First-principles data

## zinc-blende AlN
sX-LDA results
computed band gap: 4.3 eV
measured: band gap 5.34 eV (zinc blende, indirect)

## Si₅C (space group Cm, no. 8)
hybrid DFT (HSE06) results
computed band gap: 0.0 eV